Computed values

Calculations on PtLiAu2 [P2/m] with PBE yield a density of states within about 0.4 eV of the Fermi level of 0.373 states/eV per atom.

Calculations on Nb2TiVSe8 [C2/m] ((001) plane strained biaxially by +1.5%) with r2SCAN yield a density of states within about 0.4 eV of the Fermi level of 0.442 states/eV per atom, a spin polarisation near the Fermi level of 55.87 % and a largest spin moment on one atom of 1.865 μB.

Calculations on Pb2Ge5Si5 [P3m1] (+1.6% biaxial strain parallel to (0001), zero out-of-plane strain) with LAK yield a density of states within about 0.4 eV of the Fermi level of 0.051 states/eV per atom.

Calculations on Pb2Si4C3Ge3 [P3m1] (fixed Sn2Si4C3Ge3 cell) with LDA yield a density of states within about 0.4 eV of the Fermi level of 0.259 states/eV per atom.

With optB88-vdW, we obtain for Zr5AsPTe4 [R3m] ((0001) plane strained biaxially by +2%) a density of states within about 0.4 eV of the Fermi level of 0.376 states/eV per atom.

Calculations on CoCu5Sn6 [R-3] (+3% biaxial strain in the (0001) plane) with AM05 yield a density of states within about 0.4 eV of the Fermi level of 0.519 states/eV per atom.

With r2SCAN, we obtain for indite (FeIn2S4) (FM spin arrangement) a density of states within about 0.4 eV of the Fermi level of 0.313 states/eV per atom, a spin polarisation near the Fermi level of -99.90 % and a largest spin moment on one atom of 3.368 μB.

Calculations on V4AlTe8 [F-43m] with PBE yield a density of states within about 0.4 eV of the Fermi level of 0.440 states/eV per atom, a spin polarisation near the Fermi level of -14.27 % and a largest spin moment on one atom of 1.277 μB.

Calculations on TaNbN2 [P-6] (-0.5% biaxial strain in the (0001) plane) with LAK (remark: doubtful) yield a density of states within about 0.4 eV of the Fermi level of 0.106 states/eV per atom.

Calculations on Mo3Sb7 [Im-3m] (at 2 GPa) with r2SCAN (remark: doubtful) yield a density of states within about 0.4 eV of the Fermi level of 0.688 states/eV per atom.

With r2SCAN, we obtain for HfV2H4 [I41/a] a density of states within about 0.4 eV of the Fermi level of 0.430 states/eV per atom.

Calculations on WSi2C3 [P3m1] with PBE yield a density of states within about 0.4 eV of the Fermi level of 0.268 states/eV per atom.

With LDA, we obtain for InB5N6 [P-6m2] (remark: doubtful) a density of states within about 0.4 eV of the Fermi level of 0.075 states/eV per atom.

With PBEsol, we obtain for Tl2Ba2CuO6 [I4/mmm] (+3% biaxial strain parallel to (100), zero out-of-plane strain) (remark: doubtful) a density of states within about 0.4 eV of the Fermi level of 0.106 states/eV per atom.

Calculations on cubic spinel Mn3O4 [Fd-3m] with PBEsol yield a density of states within about 0.4 eV of the Fermi level of 0.670 states/eV per atom, a spin polarisation near the Fermi level of 61.42 % and a largest spin moment on one atom of 3.972 μB. Experimentally, Mn3O4 (hausmannite, I41/amd) has an ordered moment of 4.34 μB (for Mn, 4.7 K, tetrahedral A site).

Calculations on Hf6AlSiC4 [P-6m2] (on the lattice of Ti6AlSiC4) with PBE yield a density of states within about 0.4 eV of the Fermi level of 0.259 states/eV per atom.